Computed values

WF6 on hydroxylated h-La2O3(0001) (10.0 OH/nm²), 0.83 intact molecules per nm² by r2SCAN+rVV10 (remark: partly dissociated, with a bond stretched by over 18%; one of several forms of this termination; the surface is metastable, as it has a lower form; a bond of the surface opens) → shortest interfacial F-La bond, adsorbate F to substrate La 2.57 Å, shortest interfacial W-O bond, adsorbate W to substrate O 1.73 Å, shortest donor-H-to-acceptor distance in O-H···F hydrogen bonds from the surface 1.94 Å, largest adsorption-induced change in W-F bond length 0.365 Å